Computed values

Task: estimate the HSE06 result for hexagonal Nd4NiSi3O13 (space group P6_3) (remark: 4f levels left out).
Answer: calculated VBM–CBM gap 5.0 eV

Task: estimate the r²SCAN+rVV10 result for trigonal Cs2Rb6Pd (space group P-3m1).
Answer: calculated VBM–CBM gap 0.0 eV

Task: estimate the HSE06 result for tetragonal Cd4SiAs4 (space group P-42_1c).
Answer: calculated VBM–CBM gap 0.4 eV

Q: What does r2SCAN give for cubic Nb2ReRu (space group Fm-3m)?
A: The calculated VBM–CBM gap is 0.0 eV.